Ge2P3SbZn2 [C2]
functional: LDA
electron effective mass: 0.07 m_e

Cl6KRb2Tl [R-3]
functional: WC
electron effective mass: 0.86 m_e

I2BrF [C2/m]
functional: r²SCAN+D3(BJ)
electron effective mass: 0.89 m_e

AlAsGa2Sb2 [Imm2]
functional: GGA-PBEsol
electron effective mass: 0.04 m_e

FIrS [P3m1]
functional: vdW-DF-C09
electron effective mass: 1.08 m_e

Mg2PbSiSb4 [I-4]
functional: HSE06
electron effective mass: 0.28 m_e

AlCa2O6Ta [R-3]
functional: GGA-PBEsol
electron effective mass: 1.24 m_e

BiBrCa4STe [I-4m2]
functional: r²SCAN
remark: doubtful
electron effective mass: 0.40 m_e

Br4Cs2I2SrZn [I4/mmm]
functional: GGA-PBEsol
electron effective mass: 0.30 m_e

Br2Cl4Rb2Zr [I4/mmm]
functional: AM05
remark: doubtful
electron effective mass: 1.77 m_e

Ca2S3SeZn2 [Pm]
functional: r²SCAN+D4
electron effective mass: 0.38 m_e

CaO8Sn3Sr [Cm]
functional: r²SCAN+D3(BJ)-ATM
electron effective mass: 0.37 m_e